Simulation summary

* (NH4)2Mn(H2P2O7)2·2H2O (space group P-1): r2SCAN+U+rVV10 mean Bader charge (N) -1.18 e, mean Bader charge (H) 0.58 e, mean Bader charge (Mn) 1.62 e, mean Bader charge (P) 3.87 e, mean Bader charge (O) -1.51 e
* As2TeSe2 (space group C2/m): r2SCAN+rVV10 hole mass (at 7° from the normal to the ab plane) 0.32 m_e, hole mass (along b) 0.62 m_e, hole mass (at 7° from a) 0.97 m_e
* CuGaZrS3 (space group Cmcm): r2SCAN meta-GGA nearest neighbours (Cu–S) 2.27 Å, nearest neighbours (Zr–S) 2.59 Å, nearest neighbours (Ga–S) 2.87 Å
* CaAuGa (space group Pnma): r2SCAN meta-GGA interband ε2 (3 eV) 8.7, interband ε2 (5 eV) 6.0
* LaAsO (space group P21/m): r2SCAN meta-GGA reflectance (450 nm) 28 %, reflectance (550 nm) 21 %, reflectance (633 nm) 18 %, reflectance (650 nm) 19 %
* Ba6IrPt2Au (space group R3): r2SCAN meta-GGA mean Bader charge (Ba) 1.08 e, mean Bader charge (Ir) -1.92 e, mean Bader charge (Pt) -1.64 e, mean Bader charge (Au) -1.30 e
* La2Pt4ZnSi3 (space group P-4m2): r2SCAN meta-GGA interband ε2 (0.5 eV) 67, interband ε2 (0.75 eV) 47, interband ε2 (1 eV) 27, interband ε2 (1.25 eV) 19, interband ε2 (1.5 eV) 19, interband ε2 (2 eV) 12
* Tl2BiPuSe4 (space group P2/m): r2SCAN+rVV10 formation energy -0.95 eV per atom